crystal, space group, case, method, result, lab value
tetragonal W₅Ta₄Co, P4/mmm, -, r²SCAN, density of states N(E) averaged over approximately E_F ± 0.2 eV 0.501 states/eV per atom; spin polarisation near the Fermi level 8.02 %; largest local magnetic moment (spin contribution) 1.743 μ_B, -
A-type Eu2O3, P-3m1, -, GGA-PBEsol, computed VBM–CBM gap 0.00 eV, Eu2O3 (Ia-3): band gap 4.5 eV
monoclinic C₂H₆Zn, P2₁/c, pressure: 3 GPa, LDA, volume per atom 7.4 Å^3/atom, -
orthorhombic copper molybdate (CuMoO₄), Cmcm, uniaxial [100] strain of +1.6%, evGW0@r²SCAN, computed VBM–CBM gap 4.08 eV, -
rhombohedral Ta₂Au₂C, R3̄m, -, HSE06, volume per atom 15.3 Å^3/atom, -
monoclinic BaSr₂CaTe₄, P2/m, -, GGA-PBEsol, lowest Γ-point phonon frequency excluding acoustic modes (imaginary reported as negative) 45.05 cm⁻¹, -
FeGa2Al6, P-62m, spins up-up-down, GGA-PBEsol, unit-cell parameter a 6.996 Å; c 3.268 Å; crystal density 4.282 g/cm^3; average nearest-neighbor distance 2.512 Å, -
Pb4Ge3Sn, Cmm2, +3% biaxial strain in the (100) plane, AM05, density of states N(E) averaged over approximately E_F ± 0.2 eV 0.318 states/eV per atom, -